Computed values

formula; space group; theory; result
PaPd2Sn; Fm-3m; r2SCAN; "density ρ 11.69 g/cm3; cohesive energy (E_coh) 5.08 eV atom⁻¹; DOS(E_F) 0.47 per eV per atom"
GeK2OS2; C2/m; r2SCAN; "density ρ 2.50 g/cm3; formation energy with respect to competing phases 11 meV atom⁻¹; cohesive energy (E_coh) 3.79 eV atom⁻¹"
Co3GeSe5; P2/m; r2SCAN; "density ρ 7.13 g/cm3; formation energy with respect to competing phases 26 meV atom⁻¹; cohesive energy (E_coh) 3.71 eV atom⁻¹; DOS(E_F) 0.26 per eV per atom"
V4Mo2O13; P1; r²SCAN+U; "density ρ 4.25 g/cm3; formation energy with respect to competing phases 101 meV atom⁻¹"
MoNb2Ti3; P2_1/m; r2SCAN; "density ρ 6.93 g/cm3; formation energy with respect to competing phases 23 meV atom⁻¹; cohesive energy (E_coh) 5.45 eV atom⁻¹; DOS(E_F) 1.07 per eV per atom"
BrCNd; C2/m; vdW-DF-cx; "density ρ 5.55 g/cm3; formation energy with respect to competing phases 0 meV atom⁻¹; DOS(E_F) 0.30 per eV per atom"
Mn5Ga3; Cmmm; r2SCAN; "density ρ 7.10 g/cm3; formation energy with respect to competing phases 25 meV atom⁻¹; cohesive energy (E_coh) 3.26 eV atom⁻¹; DOS(E_F) 0.58 per eV per atom"
GeMnZn; Cmcm; r2SCAN; "density ρ 6.91 g/cm3; formation energy with respect to competing phases 146 meV atom⁻¹; cohesive energy (E_coh) 2.83 eV atom⁻¹; DOS(E_F) 0.32 per eV per atom"
Ca2NbO4; Pbam; r2SCAN; "density ρ 4.38 g/cm3; formation energy with respect to competing phases 75 meV atom⁻¹"
BeMgO2; P3_121; r2SCAN; "density ρ 3.13 g/cm3; cohesive energy (E_coh) 5.61 eV atom⁻¹"
Ge2KO9V3; P6_3/mmc; r²SCAN+U; "density ρ 3.90 g/cm3; formation energy with respect to competing phases -12 meV atom⁻¹"
AlN3Zr4; Pm-3m; r2SCAN; "density ρ 6.38 g/cm3; formation energy with respect to competing phases 618 meV atom⁻¹; cohesive energy (E_coh) 6.08 eV atom⁻¹; DOS(E_F) 0.31 per eV per atom"